Simulation summary

Zr on the Y site in C-type yttrium oxide (charge 0, spin 1/2, on the Y site with 6 O at a mean 2.28 Å, about C3 symmetry, nucleus: Y with 6 O at 2.24 to 2.34 Å, 3.81 Å from the atom with the most spin, mean of 3 alike) was studied in HSE06 (remark: hardly checked against measurements for such a metal; the isotropic part lacks core polarization), where its ⁸⁹Y hyperfine A-tensor eigenvalue of smallest magnitude equals 0.06 MHz, its intermediate-magnitude principal value of the ⁸⁹Y hyperfine tensor equals -0.25 MHz and its largest-magnitude principal value of the ⁸⁹Y hyperfine tensor equals -3.40 MHz.